Compound  Symmetry  Theory  Fermi-level limit for hole doping measured upward from the top of the valence band [eV]  EC − EF at the n-type dopability limit [eV]
orthorhombic zinc germanium dinitride  -  r²SCAN with HSE06 band edges  1.22  -0.03
bixbyite In2O3  Ia-3  r²SCAN with HSE06 band edges  0.94  -2.18